Q: What does GGA-PBEsol give for Ru replacing Sc at the coincidence heterointerface of Al₃Sc(111) and the Ti-terminated (111) face of TiN (area per solute 0.87 nm², supercell with 1:4 surface cells, rotation angle 0°, in-plane strains in TiN of -3.4% and -3.4%) (remark: not checked against measurements; an idealized interface, with no sites tried inside the TiN)?
A: The lowest segregation energy, referenced to a substitutional site in bulk Al₃Sc (negative values favour segregation) is -1.34 eV.

Q: What does rev-vdW-DF2 give for the band of the O-H stretch of OH bonded to Si (2 modes per cell) at the reacting site after the step La-O-H* + HfCl4 → La-O-HfCl3* + HCl (earlier: LaCp3 binds at O-H and loses Cp as CpH, then H2O replaces the grafted group's Cp with OH, releasing CpH (twice)) on α-cristobalite SiO2(101) with 4.9 single silanols per nm² (1.6 nm² cell) (remark: the product may have lower forms)?
A: The mean internuclear distance r of the bonds taking part in the stretch is 0.974 Å.

Task: estimate the HSE result for Hf-site Zn near the a-HfO₂/a-In₃GaZn₂O₈ interface (layer: amorphous HfO₂, distance from interface 2: 2.5 Å, bonded atoms: 7 O) (remark: one site in one model; includes a wider rearrangement of the stack; involves a charge at which the stack's own anions bond to each other; this method missed its lab check; includes rebonding).
Answer: mass-weighted distortion ΔQ (0/-2) 13.1 amu^½ Å

Task: estimate the r2SCAN ΔSCF result for an O atom (neighbours Ga at 1.93 Å (which has 4 O), In at 2.08 Å (5 O), In at 2.23 Å (6 O); 1.95 Å from the defect) at an O vacancy (charge +2; the missing O was bonded to 3 In and 1 Zn; nearest metals In at 2.1 Å, In at 2.4 Å, In at 2.7 Å, Zn at 2.8 Å and Zn at 3.4 Å) in amorphous In-Ga-Zn-O (In:Ga:Zn = 2:1:3) (remark: not checked against measurements; a learned potential made the glass; includes a lasting rearrangement of the glass; without the cell's charged background, about 0.2 eV higher per unit of positive charge).
Answer: ΔBE(O 1s) relative to the O mean in the defect-free film 0.28 eV

Task: estimate the r2SCAN on HSE06 geometries result for the Y_Hf–Nb_Hf complex in monoclinic hafnium dioxide [P2₁/c] (charge +1, spin 1/2, about C1 symmetry, nucleus: Y with 7 O at 2.16 to 2.37 Å, part of the defect, 2.37 Å from the atom with the most spin) (remark: the isotropic part lacks core polarization).
Answer: isotropic hyperfine constant a of yttrium-89 2.90 MHz and axial component b of the ⁸⁹Y hyperfine tensor (where A∥ = a + 2b) -0.09 MHz

Q: What does RPBE//rev-vdW-DF2 give for Al(CH3)3 adsorbed on Al-terminated RuAl(100) precovered with 1.9 chd per nm² (1.61 nm² cell, chd: 1,3-cyclohexadiene) (remark: the same calculation in rev-vdW-DF2 missed its lab check on clean surfaces; the clean surface's cell may differ in width)?
A: The ΔΔE_ads vs. clean surface (positive = weaker binding) is 0.33 eV.

Task: estimate the RPBE//rev-vdW-DF2 result for the reaction Si2H6* → 2 SiH3* on Ni-terminated δ-Ni2Si(100) (axes b < a < c) precovered with 5.7 CO per nm² (1.05 nm² of surface per periodic cell) (remark: not checked against measurements; an adsorbate has partly split; it may split as it lands; the layer rearranges into a higher form than its reference, and a lower one may exist).
Answer: energy change of the surface reaction, each species adsorbed on its own -0.96 eV

Task: estimate the one-shot HSE06 on r2SCAN+rVV10 orbitals and geometries result for a freestanding (1̄11)-oriented monoclinic Hf₀.₅Zr₀.₅O₂ (P21/c) thin film with a thickness of 6 cation layers (Hf and Zr in alternate planes, bare, doped with 1 Ta for Hf and 1 N for O per 44 Å² cell, dopants in the middle layers) (remark: not checked against measurements).
Answer: ΔE_sol for host + monoclinic TaON → doped host + monoclinic HfO₂ 0.498 eV per Ta

Q: What does r2SCAN + harmonic transition-state theory give for interstitial P diffusion in niobium disilicide [P6₂22] (via kick-out of Si by P, along the fastest diffusion direction, [001]) (remark: not checked against measurements; one saddle of the network is mostly a move of host atoms, with an assumed prefactor; most of the impurity would be trapped at vacancies, so a measured diffusivity would be lower)?
A: The log₁₀[D(100 °C)/(m² s⁻¹)] is -17.3, the log₁₀[D(400 °C)/(m² s⁻¹)] is -12.6, the log₁₀[D(800 °C)/(m² s⁻¹)] is -10.3, the Arrhenius activation energy Ea of diffusion at 400 °C is 0.79 eV and the base-10 logarithm of the Arrhenius prefactor for diffusion in m²/s at 400 °C is -6.6.

Task: estimate the HSE06+D3(BJ) result for an O vacancy in the near-interface region of amorphous Al₂O₃ on a single WSe₂ layer (layer: amorphous Al₂O₃, distance from interface 2: 4.3 Å, bonded atoms: 3 Al) (remark: one site in one model; the defect moves or rebonds away from this site).
Answer: net spin moment, q = +2 0.00 μ_B and shortest Al-Al distance across the vacancy in charge state +2 3.31 Å

Q: What does PBEsol ΔSCF on HSE06 geometries give for an O atom (bonded to 3 Hf at 1.99 to 2.24 Å; 3.6 Å from the defect's centre; 3.1 Å into the amorphous HfO2 from the interface) at interstitial O (charge +2; 5.4 Å into the amorphous HfO2 from the interface) in a stack of amorphous HfO2 on amorphous SiO2 (remark: atoms' shifts narrowly missed their lab check; one small model of the interface; includes a wider rearrangement of the stack)?
A: The O 1s CLS vs. the same atom with the defect absent is 0.13 eV, the initial-state component of the O 1s CLS vs. the same atom in the defect-free cell is 0.07 eV and the screening part of the defect-induced O 1s core-level shift (same atom, with vs. without the defect) is 0.06 eV.

Task: estimate the r2SCAN+rVV10 result for CHF₃ adsorbed on the clean GaAs(110) surface (molecular adsorption, coverage 0.74 nm⁻²).
Answer: q_ads (Bader, net) -0.04 e and vacuum energy level shift on adsorption -0.06 eV

Task: estimate the LAK on r2SCAN geometries result for an O atom (bonded to 1 Ga and 3 Zn; to 1 Ga and 2 Zn without the defect; 3.41 Å from the defect) at interstitial H (charge -1; as H on metal; nearest metals Zn at 1.6 Å, Zn at 1.6 Å, Ga at 3.0 Å, Zn at 3.5 Å and Zn at 3.6 Å) in amorphous GaZnO_x (Ga/Zn = 1/2) (remark: such values missed their lab check; a learned potential made the glass; usually not the lowest form at this charge; includes a lasting rearrangement of the glass).
Answer: C_Q(¹⁷O) 5.01 MHz

Task: estimate the harmonic transition-state theory on optB88-vdW//rev-vdW-DF2 result for the reaction Al(CH3)3* → Al(CH3)2* + CH3* on Mo(321) precovered with 7.2 Cl per nm² (1.11 nm² cell) (remark: the same calculation in rev-vdW-DF2 missed its lab check on clean surfaces' barriers; the layer rearranges into a higher form than its reference, and a lower one may exist; may be too fast, as any rise to the separated fragments isn't counted).
Answer: log10(reaction probability per collision from the gas) at 300 °C, site blocking by the layer ignored -3.8

Task: estimate the r2SCAN+rVV10 result for one Mo adatom on 0.25 ML N/Pt(111) (remark: the adatom is metastable, as it's lower once it enters or rearranges the surface; the program warned about an electronic state; the added element's arrangement is assumed).
Answer: d_min(adatom–N) at the lowest-energy adsorption site 1.69 Å, adatom height at the lowest-energy site, relative to the outermost atom of the clean surface 0.87 Å, QTAIM (Bader) charge at the minimum-energy site 1.34 e and unsigned Hirshfeld spin moment of the adatom in its ground-state adsorption site 0.92 μ_B

Q: What does BEEF-vdW on rev-vdW-DF2 geometries give for an ordered monolayer of the sulfonic acid C8H18O3S (R-SO3H → RSO3* + H*, R = octyl, H* on a surface anion) on bare MgO(100) surface (packing density 3.25 molecules/nm², 2 per supercell) (remark: this kind of calculation missed its lab check; such changes were mostly too negative)?
A: The work function shift ΔΦ on coating (vacuum-level step, excluding band bending) is 0.98 eV.